First-principles data

- InP in F4̄3m, slip by 1/6[112̄] on the (111) plane, glide set, n-type, free carriers 10×10²⁰ /cm³: PBEsol on r2SCAN geometries (remark: not checked against measurements) γ_us (normal relaxation only) 1085 mJ/m², generalized stacking fault energy (GSFE) at the end of the slip path, relaxed only normal to the fault plane 20.3 mJ/m²
- two-atom system of uncharged Fe and I in free space, lowest state found, referenced to the free atoms: scalar-relativistic CCSD(T) (remark: not checked against measurements; less sure, as one determinant describes the pair poorly) E_int at R = 1.2 Å 69.63 eV, E_int at R = 2.2 Å -1.546 eV
- SiClCH₃(ads) → SiCH₃(ads) + Cl(ads) on Si-terminated NiSi₂(111): rev-vdW-DF2 Si-Cl bond length in the transition state (breaking bond) 2.51 angstrom, ν_imag of the transition state (magnitude, slab frozen) 134 1/cm, net charge on the adsorbate at the saddle point (Bader partitioning) -0.23 e, E_ZPE(TS) − E_ZPE(IS) -0.02 eV
- Bi₃Ni in Pnma, at the r2SCAN equilibrium geometry, lattice constants ordered b < a < c: PBEsol (remark: without dispersion, so weakly bound layers or chains may lie too far apart) average Fermi velocity 4.53 ×10⁵ m/s